We ran HSE06 on cubic CaLaPdAg [#216] (remark: without LO-TO splitting) and found that its highest zone-center phonon frequency is 174 cm⁻¹. When trigonal In3GaAl2N6 [#156] (+2.4% biaxial strain in the (0001) plane) is calculated with PBEsol (remark: without LO-TO splitting), the highest zone-center phonon frequency is 760 cm⁻¹. We ran r2SCAN on rhombohedral CaYAsS [#160] (remark: without LO-TO splitting) and found that its highest zone-center phonon frequency is 242 cm⁻¹. When NaRa2O6Br [Fm-3m] (-1.5% biaxial strain in the (001) plane) is calculated with PBEsol (remark: without LO-TO splitting), the highest zone-center phonon frequency is 637 cm⁻¹.